Ga<sub>2</sub>Se<sub>2</sub>S<sub>3</sub> [Cm, No. 8]
functional: PET-MAD-S 1.6 (machine-learned potential)
Debye temperature Θ<sub>D</sub> from the average sound velocity: 272.4 K